r2SCAN meta-GGA run on m-HfO₂, Ir interstitial defect, q = +3 (remark: such values missed their lab check, which had only other elements; the frozen core may make Hf's shifts 10 to 20% too large) finished: initial-state Hf 4f binding-energy shift from the perfect crystal (mean over 2 atoms 2.6 Å from the defect's centre) = 0.58 eV, initial-state Hf 4f binding-energy shift from the perfect crystal (mean over 2 atoms 3.0 Å from the defect's centre) = 0.80 eV, initial-state Hf 4f binding-energy shift from the perfect crystal (mean over 2 atoms 3.3 Å from the defect's centre) = 0.55 eV
r2SCAN meta-GGA run on hafnon (HfSiO₄), Sn-for-Hf substitution, q = -2 (remark: such values missed their lab check, which had only other elements) finished: initial-state Hf 4f binding-energy shift from the perfect crystal (mean over 4 atoms 3.6 Å from the defect's centre) = -0.71 eV
r2SCAN meta-GGA run on HfZrO₄ [Pc, monoclinic], C-for-O substitution neighboring a F-for-O substitution, polar orthorhombic phase, alternating Hf and Zr (001) layers, charge state -1, one O site coordinated by 2 Hf (2.12–2.24 Å) and 2 Zr (2.15–2.26 Å), the other by 2 Zr (2.03–2.16 Å) and 1 Hf (2.13 Å) (remark: such values missed their lab check, which had only other elements; the frozen core may make Hf's shifts 10 to 20% too large) finished: initial-state Hf 4f binding-energy shift from the perfect crystal (one atom 1.8 Å from the defect's centre) = -0.56 eV, initial-state Hf 4f binding-energy shift from the perfect crystal (one atom 3.2 Å from the defect's centre) = -0.71 eV